non-crystalline Al2O3 with 7.2 surface OH groups per square nanometer, reaction O-H* + MoO2Br2 → O-MoO2Br* + HBr at a full inhibitor layer of bis(dimethylamino)dimethylsilane (bound by SiMe2(NMe2)2 + H* → SiC4H12N* + C2H7N; 1.8 per nm²), less one molecule per cell,, simulation cell cross-section 1.11 nm² by r2SCAN+rVV10 (remark: one patch of a glass that a learned potential made; the slab has a lower form) => d(H–Br) of the reacting pair at the TS 1.74 angstrom, d(Mo–O) of the reacting pair at the TS 1.90 angstrom, d(O–H) of the reacting pair at the TS 1.15 angstrom, d(Mo–Br) of the reacting pair at the TS 3.30 angstrom